Computed values

formula, symmetry, case, functional, remark, result
YPtSb, F-43m, electrons, HSE06 + spin-orbit coupling, -, Seebeck coefficient α for a doping density of 1e+18/cm³ at 600 K -631 μV/K; Seebeck coefficient α for a doping density of 1e+19/cm³ at 600 K -475 μV/K; Seebeck coefficient α for a doping density of 1e+20/cm³ at 600 K -290 μV/K; Seebeck coefficient α for a doping density of 1e+21/cm³ at 600 K -121 μV/K
β-GaO(OH), Pmn21, at 300 K, r2SCAN, -, 50% thermal conductivity accumulation frequency 97 1/cm; 90% thermal conductivity accumulation frequency 266 1/cm
RuIn3, P42/mnm, -, r2SCAN, -, "ωLO,max 266 1/cm"
Ca2(O2)F2, No. 12, -, r2SCAN, without LO-TO splitting, maximum zone-center phonon frequency (no LO-TO splitting) 896 1/cm